DFT results

r²SCAN predicts that orthorhombic CsPbCl$_3$ (space group #62) has a heat of formation of -1.76 eV atom⁻¹.